Within r2SCAN, SiGe9 [Imm2] is found to have a calculated density of 5.028 g/cm³, an avg. NN distance rNN of 2.434 Å, an a of 3.995 Å, a cell parameter along the b axis of 19.97 Å, a cell parameter along the c axis of 5.646 Å and a mean bond length between the Si site and its 4 nearest neighbours of 2.411 Å.